compound & space group & system & functional & remark & defect formation energy E^f for a mid-gap Fermi level [eV] \\
\hline
Al$_2$AsSb & P$\bar{4}$m2 & substitutional Mg impurity at the Al site, in the growth limit that most favours this defect & r2SCAN+rVV10 with HSE06 band edges & further charges may be stable & 0.51 \\